r2SCAN+rVV10 run on tetragonal yttrium niobate [I4₁/a, #88] finished: formation enthalpy = -3.51 eV per atom